| Compound | Space group | Case | Method | Remark | Result |
|---|---|---|---|---|---|
| W₂Se₃Te | P3m1, #156 | P_{Te} center, dopant: P, 25% | PBE+D3(BJ) | doubtful: the moment doesn't fit the electron count, so bands are partly filled on this k-mesh | M_tot per cell 0.685 μ_B; largest single-site spin moment (m_max) 0.076 μ_B |
| Ge₃Si₃N₈ | P-6, #174 | Liᵢ[0] center, 28-atom host supercell, chemical potentials taken from the elemental phases | SevenNet-l3i5 (machine-learned potential) | - | formation energy E_f -0.57 eV |
| BN | P-6m2, #187 | two-dimensional (2D) nanosheet, 2-layer | r2SCAN+rVV10 | - | cleavage energy Ecl 0.39 J/m^2 |
| TiSi₃O₈ | P3m1, #156 | - | MACE-MPA-0 (machine-learned potential) | - | E_f -2.98 eV/atom |
| NiCoFe₂(110) slab | P4/mmm, #123 | 8.1 Å thick film | LDA | - | DOS within ~0.2 eV of EF 0.942 states/eV per atom; spin polarisation near the Fermi level -57.10 %; largest single-site spin moment (m_max) 2.798 μ_B |
| AlGaP₂ | R3m, #160 | Zn_{Al} center, 1/7 substitution | PBE | - | ΔE_sub 1.54 eV |
| A15 AuTi₃ | - | Cu_{Au} center, 1/8 substitution | WC | doubtful: it includes the strain energy of another functional's geometry | ΔE_sub 1.38 eV |
| HfZr4O10 | I4/m | - | PBEsol | - | theoretical largest energy gap near the Fermi level 3.296 eV; theoretical HOMO-LUMO gap 3.296 eV |
| Nb₂AsP | Imm2, #44 | - | PBE | - | DOS within ~0.2 eV of EF 0.185 states/eV per atom |
| AuPd | R-3m, #166 | - | PBE | doubtful | DOS within ~0.4 eV of EF 0.660 states/eV per atom |
| In3Al2BP3Sb3 | P31m | - | PET-OMat-S (machine-learned potential) | - | mean atomic volume 26.1 Å³ per atom |
| t-HfO₂(101) slab | - | 11.7 Å thick film | HSE06@PBE | - | VBM depth below vacuum 7.98 eV |
| SnS₂ | Fd-3m, #227 | - | PBE | - | polycrystalline P-wave velocity 4.141 km/s; S-wave velocity of the polycrystalline material 2.449 km/s; θD^el 278.2 K |
| AlScN₂ | P3m1, #156 | O_{N} center (next to 3 Al and 1 Sc), 1/18 substitution | PBEsol | - | lattice constant a 3.313 Å; length of lattice vector c 5.187 Å; mean dopant–neighbour distance over the 4 closest atoms 2.082 Å; volumetric strain based on volume per atom 0.488 % |
| AlInScN₃ | P-3m1, #164 | - | AM05 | - | theoretical largest energy gap near the Fermi level 1.594 eV; theoretical HOMO-LUMO gap 1.594 eV |
| BiSb₃O₄Br₄ | - | Sn_{Sb} center (site 2 of 2) in a sheet, 1/6 substitution | PBEsol | - | M_tot per cell 1 μ_B; largest single-site spin moment (m_max) 0.154 μ_B |
| MoPt2-type Pt₂V(010) slab | Immm, #71 | 9.4 Å thick film | PBE | - | DOS within ~0.2 eV of EF 1.157 states/eV per atom |
| Pb₂SeTe(110) slab | Pmc2₁, #26 | 6.3 Å thick film | PBE | doubtful: it includes the strain energy of another functional's geometry | surface formation energy 0.08 J/m^2 |
| MgZn3O4 | P3m1 | (11-20) surface, 4.9 Å film | PBE+D3 | - | electron affinity (EA) 3.96 eV |
| TiWMoHfO₈ | Pm, #6 | - | PBEsol | - | crystal density 7.746 g/cc; mean nearest-neighbour (NN) spacing 1.975 Å; lattice constant a 4.777 Å; cell length b 2.970 Å; length of lattice vector c 9.584 Å; conventional unit-cell parameter β 91.36 ° |
| GaAlN2 | P4/mmm | (110) surface, 8.3 Å film | PBEsol | - | electron affinity (EA) 3.44 eV |
| cubic Laves phase Ni₂Zr | - | Ti_{Zr} center, dopant: Ti, 12.5% | PBEsol | - | lattice constant a 6.843 Å; mean dopant–neighbour distance over the 16 closest atoms 2.835 Å; volumetric strain based on volume per atom -1.274 % |
| GaIn₂Se₃ | Cm, #8 | - | PBE+D3(BJ) | - | orientationally averaged effective hole mass (harmonic average) 0.135 m_e |
| MnZrBa₂O₆ | P4/mmm, #123 | - | PBE | not the ground state | DOS within ~0.4 eV of EF 0.111 states/eV per atom; spin polarisation near the Fermi level 78.71 %; highest Γ-point phonon frequency of the simulation cell 699.1 cm^-1; largest single-site spin moment (m_max) 2.465 μ_B |